{"compound": "In5AlP6 (indium aluminum phosphide)", "space_group": "Pmm2", "system": "neutral Al on the P site (site 3 of 4), 24 atoms/cell", "method": "r2SCAN", "remark": "doubtful: the moment doesn't fit the electron count, so bands are partly filled on this k-mesh", "cell spin magnetic moment [μB]": 1.229, "largest on-site spin moment [μB]": 0.100}
{"compound": "baddeleyite (ZrO2)", "system": "vanadium replacing Zr, on 1 of 8 sublattice sites", "method": "optB88-vdW", "cell spin magnetic moment [μB]": 1}
{"compound": "Cd1 Se2 Te2 Zn3", "space_group": "R3m", "method": "PBEsol", "bulk modulus B [GPa]": 53}
{"compound": "Ta3Nb2N5 (tantalum niobium nitride)", "space_group": "P-6m2", "system": "neutral N-site vacancy (next to 3 Nb and 3 Ta), 40-atom cell, chemical potentials of the pure elements", "method": "r2SCAN-L", "remark": "doubtful: it includes the strain energy of another functional's geometry", "formation enthalpy [eV]": 4.84}
{"compound": "CaTiO3", "space_group": "R-3", "system": "(10-11) surface, 4.4 Å film", "method": "PBEsol+DMFT", "largest long-lived d-shell local moment in the paramagnetic state [μB]": 0.000, "largest equal-time local magnetic moment of any d shell [μB]": 1.207}
{"compound": "intermetallic MoMnFeGa", "space_group": "F-43m", "method": "HSE06", "remark": "doubtful: it includes the strain energy of another functional's geometry", "ΔH_f [eV atom⁻¹]": 0.58}
{"compound": "ZnHg3S2Se2", "space_group": "C2", "method": "MACE-MPA-0 (machine-learned potential)", "ΔH_f [eV atom⁻¹]": -0.31}
{"compound": "Ta2W5", "space_group": "C2/m", "method": "HISS+SOC", "density of states N(E) averaged over approximately E_F ± 0.4 eV [states/eV per atom]": 0.324}